First-principles data

compound	space group	functional	remark	energy of mixing from Ba2ZnIn and Ba2HgIn in the Fm-3m structure [meV/atom]
orthorhombic Ba₆Zn₂HgIn₃	#71	SCAN+rVV10	doubtful: it includes the strain energy of another functional's geometry	0.018